DFT results

NiRh3Ge4 (Pm) was studied in DFT-r2SCAN, where its average volume per atom equals 15 Å³ per atom.
Within r²SCAN+rVV10, C7H9Cl2GaN (C2/m) is found to have an electron effective mass m_e* along the b direction of 4.7 m_0, an effective mass of electrons at an angle of 18° to the normal of the (100) plane of 22 m_0 and an effective mass of electrons at an angle of 18° to the crystallographic c axis of 45 m_0.
Within r²SCAN+U+rVV10, Na3Tl3MnCl8 (R-3m) is found to have an average Na Bader charge of 0.88 e, an average Tl Bader charge of 0.73 e, an average Mn Bader charge of 1.46 e and an average Cl Bader charge of -0.79 e.
Cs2NaBP2 (C2/m) was studied in r²SCAN+rVV10, where its cesium 5p occupation number per atom equals 5.9, its cesium 5p band centre (filled states only, valence band top at zero) equals -8.86 eV, its boron 2p occupation number per atom equals 2.5, its phosphorus 3p occupation number per atom equals 4.2 and its phosphorus 3p band centre (filled states only, valence band top at zero) equals -1.57 eV.
Within DFT-r2SCAN, β-sodium monouranate (Pbca) is found to have an average Bader volume of Na of 8.8 Å³, an average Bader volume of U of 14.4 Å³ and an average Bader volume of O of 17.1 Å³.
Within DFT-r2SCAN, Li2PdP2O7 (Imma) is found to have an electron effective mass along the c axis of 2.9 m_0 and an electron effective mass along a of 3.4 m_0.
Within DFT-r2SCAN, YNi2Ge (Pnma) is found to have a germanium 4p occupation number per atom of 3.2 and a barycentre of the filled part of the Ge 4p band referenced to the Fermi energy of -3.70 eV.
Within DFT-r2SCAN, CoNi14Zn (Amm2) is found to have a d_NN(Co–Ni) of 2.46 Å, a Ni–Ni nearest-neighbor distance of 2.46 Å and a d_NN(Ni–Zn) of 2.46 Å.
Within r²SCAN+U, BaMo(PO4)2 (P-3) is found to have a bulk modulus divided by modulus of rigidity of 1.80, a longitudinal wave speed c_L of 4.65 km/s, a transverse elastic wave velocity v_t of 2.63 km/s, a mean sound velocity v_m of 2.92 km/s, a Θ_D of 364 K and a minimum lattice contribution to the thermal conductivity of 0.97 W/mK.
Within DFT-r2SCAN, RhB (Pnma) is found to have a N_4d(E_F) of Rh in states/(eV·Rh atom) of 0.14 and a N_2p(E_F) of B in states/(eV·B atom) of 0.045.
InSb2S4I (C2/m) was studied in r²SCAN+rVV10, where its sulfur 3p occupation number per atom equals 4.6, its sulfur 3p band centre (filled states only, valence band top at zero) equals -3.06 eV, its iodine 5p occupation number per atom equals 5.4 and its iodine 5p band centre (filled states only, valence band top at zero) equals -1.36 eV.
Na4Cd3PaO8 (R-3m) was studied in DFT-r2SCAN, where its electric field gradient V_zz at Cd equals -6.01 ×10²¹ V/m² and its EFG asymmetry parameter η at the Cd site equals 0.63.